First-principles data

Q: What does PBEsol give for CsIBr (C2/m) (C2/m atomic arrangement with 100% mixed pairs)?
A: The energy relative to the Cm order with 100% unlike pairs is -14.14 meV/atom.

Q: What does LDA give for Ag₂ZnSnS₃Te (Cm) (Cm atomic arrangement with 50% mixed pairs) (remark: doubtful: it includes the strain energy of another functional's geometry)?
A: The energy relative to the Cm order with 100% unlike pairs is 36.82 meV/atom.